Simulation summary

Within HSE, rhombohedral Ta<sub>2</sub>W<sub>4</sub>Ru in R-3m, #166 (remark: doubtful: it includes the strain energy of another functional's geometry) is found to have a formation energy of -0.15 eV per atom.